DFT results

Task: estimate the r²SCAN+rVV10 result for TlAuI3 in C2/m.
Answer: average electron effective mass 0.35 m_e

Task: estimate the r²SCAN+rVV10 result for C₈H₁₂BGaIN₄S₂ in C2/m.
Answer: average electron effective mass 1.10 m_e